Computed values

- MnIr2Al4 (space group R-3m), (0001) surface, 6.7 Å film: r2SCAN meta-GGA (remark: doubtful) magnetic moment 0.44 μB per atom
- Mn2Ge, thin (10-10)-oriented layer, thickness ≈ 14 Å, Ni substituted for the outermost Mn: BLYP magnetic moment 1.23 μB per atom
- GdPdIn (10-10) (space group P-62m), film thickness 6.6 Å: PBEsol+SOC magnetic moment 2.41 μB per atom
- CrMn2Si (110) (space group Fm-3m), film thickness 3.9 Å: DFT-LDA (remark: doubtful) magnetic moment 0.46 μB per atom